amorphous InGaZnO4 with a low mass density of 4.75 g cm⁻³, O atom (bonded to 2 In and 1 Ga; 3.21 Å from the defect) at interstitial H (charge +1; as a hydroxyl; nearest metals In at 2.7 Å, In at 2.8 Å, Zn at 2.9 Å, In at 3.2 Å and In at 3.6 Å) by LAK on r²SCAN geometries (remark: such values missed their lab check; a learned potential made the glass; includes a lasting rearrangement of the glass) => C_Q(¹⁷O) 3.66 MHz